| Compound | Case | Functional | Result |
|---|---|---|---|
| subsurface interstitial H under the stepped Rh(211) surface | the most weakly bound atom of an adsorbed layer of 15.5 H atoms/nm² (11 per cell), with the others left on the surface, most stable site 2.15 to 4.3 Å deep | rev-vdW-DF2 | vertical offset of H above the highest atoms of the clean substrate -3.73 angstrom; minimum H–Rh interatomic distance 1.92 angstrom; distance d_H–H to the nearest neighbouring H of the overlayer 4.54 angstrom; Bader charge of the hydrogen atom -0.06 e |
| H absorbed interstitially just under the (10-10) surface of Ru | least tightly bound of 10 adsorbed H per cell (14.4 per nm²), incorporated at its most favorable site 2.15 to 4.3 Å into the slab, with the others kept on the surface | rev-vdW-DF2 | vertical offset of H above the highest atoms of the clean substrate -3.82 angstrom; minimum H–Ru interatomic distance 1.91 angstrom; distance d_H–H to the nearest neighbouring H of the overlayer 5.16 angstrom; Bader charge of the hydrogen atom -0.17 e |